(100) hafnium germanate surface (No. 65), film thickness 12.9 Å by PBE → EA 6.4 eV
Sn3Se2S4 (No. 2), 2D sheet, 1 monolayer by PBE+D3(BJ) → IP 6.4 eV
(001) GaHg surface (No. 198), film thickness 8.6 Å by PBE → theoretical electronic band gap 0.0 eV
iron(III) oxychloride (No. 59), 2D sheet, 2-layer stack by rev-vdW-DF2 → cleavage energy 0.2 J/m²
GaB4P5 (No. 8), neutral phosphorus monovacancy (VP) (site 1 of 5), 30 atoms/cell by PBEsol (remark: doubtful: the moment doesn't fit the electron count, so bands are partly filled on this k-mesh) → M_tot per cell 0.669 μB, largest on-site spin moment 0.118 μB
BiSbTe3 (No. 160), 2D sheet, 1 monolayer by LDA+SOC (remark: doubtful: it includes the strain energy of another functional's geometry) → enthalpy of formation -0.1 eV/atom
gold by PBEsol → cell parameter a 4.081 Å [observed: a = 4.08 Å (fcc)]
(11-20) In3As2Sb surface (No. 156), film thickness 6.6 Å by PET-OMat-S (machine-learned potential) → E_surf 0.4 J/m²
(100) HInO2 surface (No. 31), film thickness 8.3 Å by r²SCAN → E_surf 1.4 J/m²
Ti2CN (P4/mmm), B substituting for C, 1 in 8 by vdW-DF2 → density of states N(E) averaged over approximately EF ± 0.4 eV 0.302 states/eV per atom
WMo2S2Se4 (Cm) by HSE06@PBE → theoretical electronic band gap 1.3 eV
TiNbGe4 (No. 38), neutral niobium monovacancy (VNb), 30 atoms/cell by PBE → density of states N(E) averaged over approximately EF ± 0.4 eV 0.405 states/eV per atom